Within r²SCAN, a substitutional titanium impurity at the zinc site (Ti_Zn) in B4 zinc oxide is found to have a Bader charge of the Ti atom in charge state +2 of 2.24 e.
Interstitial titanium (Tiᵢ) in ordered Ga₀.₁₂₅Al₀.₈₇₅N (Cm) (chemically ordered alloy) was studied in r²SCAN, where its Bader charge of the Ti atom in charge state +4 equals 1.93 e, its Bader charge of the Ti atom in charge state +3 equals 1.61 e, its Bader charge of the Ti atom in charge state +2 equals 1.24 e, its Bader charge of the Ti atom in charge state 0 equals 1.08 e, its Bader charge of the Ti atom in charge state -1 equals 1.53 e and its Bader charge of the Ti atom in charge state -2 equals 1.47 e.
Interstitial Ti in 2H-WSe2 (P63/mmc) was studied in r²SCAN+rVV10 (remark: this charge state isn't settled), where its Bader charge of the Ti atom in charge state 0 equals 1.19 e.
A top Ti atom (originally bonded to 4 O and 2 F) carrying 2 hfac (the surface has 2 F fewer) on fluorinated anatase TiO2(101), with 10.3 F per nm² (1.16 nm² cell) was studied in r²SCAN+rVV10 (remark: a state may be metastable; crowded by its periodic images), where its Bader atomic charge of Ti equals 2.31 e, its net Bader charge of all ligands equals -1.22 e, its Δz(Ti), outward positive equals 1.95 angstrom, its d_min(Ti–surface) equals 1.73 angstrom and its number of bonds anchoring the titanium atom to the surface that remain equals 2.
Within r²SCAN, interstitial Ti in B-Nb2O5 (C2/c) is found to have a Bader charge of the Ti atom in charge state +4 of 2.32 e.
Interstitial titanium (Tiᵢ) in 2H-aluminum nitride was studied in r²SCAN, where its Bader charge of the Ti atom in charge state +4 equals 1.93 e, its Bader charge of the Ti atom in charge state +3 equals 1.61 e, its Bader charge of the Ti atom in charge state +2 equals 1.24 e, its Bader charge of the Ti atom in charge state +1 equals 0.79 e and its Bader charge of the Ti atom in charge state 0 equals 0.12 e.
A substitutional titanium impurity at the lithium site (Ti_Li) in ferroelectric lithium tantalate (R3c) was studied in r²SCAN, where its Bader charge of the Ti atom in charge state +3 equals 2.35 e, its Bader charge of the Ti atom in charge state +2 equals 2.07 e, its Bader charge of the Ti atom in charge state 0 equals 1.76 e and its Bader charge of the Ti atom in charge state -1 equals 1.66 e.
Within r²SCAN, interstitial titanium (Tiᵢ) in zinc-blende gallium arsenide (F4̄3m) is found to have a Bader charge of the Ti atom in charge state +2 of 1.27 e and a Bader charge of the Ti atom in charge state +1 of 1.10 e.
A substitutional titanium impurity at the cadmium site (Ti_Cd) in wurtzite cadmium selenide was studied in r²SCAN+rVV10, where its Bader charge of the Ti atom in charge state +2 equals 1.73 e, its Bader charge of the Ti atom in charge state +1 equals 1.61 e and its Bader charge of the Ti atom in charge state 0 equals 1.36 e.
Within r²SCAN+rVV10, interstitial titanium (Tiᵢ) in monoclinic arsenic triselenide is found to have a Bader charge of the Ti atom in charge state +4 of 1.71 e, a Bader charge of the Ti atom in charge state +3 of 1.60 e, a Bader charge of the Ti atom in charge state +2 of 1.45 e, a Bader charge of the Ti atom in charge state 0 of 1.58 e and a Bader charge of the Ti atom in charge state -2 of 1.56 e.
Within r²SCAN, a substitutional titanium impurity at the zirconium site (Ti_Zr) in ordered Hf₀.₅Zr₀.₅O₂ (P2₁) (chemically ordered alloy) is found to have a Bader charge of the Ti atom in charge state +2 of 2.33 e, a Bader charge of the Ti atom in charge state 0 of 2.35 e, a Bader charge of the Ti atom in charge state -1 of 2.06 e and a Bader charge of the Ti atom in charge state -2 of 1.72 e.
Interstitial titanium (Tiᵢ) in cubic zinc selenide was studied in r²SCAN, where its Bader charge of the Ti atom in charge state +4 equals 1.66 e, its Bader charge of the Ti atom in charge state +3 equals 1.52 e, its Bader charge of the Ti atom in charge state +2 equals 1.34 e and its Bader charge of the Ti atom in charge state +1 equals 1.09 e.
A substitutional titanium impurity at the germanium site (Ti_Ge) in α-quartz germanium dioxide was studied in r²SCAN (remark: this charge state isn't settled), where its Bader charge of the Ti atom in charge state +3 equals 2.28 e and its Bader charge of the Ti atom in charge state 0 equals 2.31 e.
Within r²SCAN, a substitutional titanium impurity at the aluminum site (Ti_Al) in Al₇BN₈ (Cm) (ordered-alloy cell, site 4b, N coordination number 4, mean interatomic distance to these N atoms 1.90 Å) (remark: this charge state isn't settled; may be far off, from a poor partition) is found to have a Bader charge of the Ti atom in charge state -1 of 1.34 e.
Within r²SCAN+rVV10, a substitutional titanium impurity at the indium site (Ti_In) in zinc-blende indium phosphide (F4̄3m) is found to have a Bader charge of the Ti atom in charge state +1 of 1.65 e and a Bader charge of the Ti atom in charge state 0 of 1.54 e.
A substitutional titanium impurity at the antimony site (Ti_Sb) in rhombohedral antimony telluride was studied in r²SCAN+rVV10, where its Bader charge of the Ti atom in charge state +1 equals 1.51 e and its Bader charge of the Ti atom in charge state 0 equals 1.41 e.
Within r²SCAN+rVV10, a substitutional titanium impurity at the indium site (Ti_In) in zinc-blende indium arsenide is found to have a Bader charge of the Ti atom in charge state +1 of 1.56 e.
Ti atom adsorbed on the surface of a freestanding 1T-PtSe₂ monolayer was studied in HSE (remark: the same atoms are lower as another defect; such sites, shapes and spins missed their lab check), where its Bader charge on Ti (q = +1) equals 1.66 e, its total spin magnetization for charge state 0 equals 0.0 μ_B, its Ti–Se bond length to the nearest neighbor (q = 0) equals 2.30 angstrom, its Bader charge on Ti (q = 0) equals 1.66 e, its total spin magnetization for charge state -1 equals 1 μ_B and its Ti–Se bond length to the nearest neighbor (q = -1) equals 2.31 angstrom.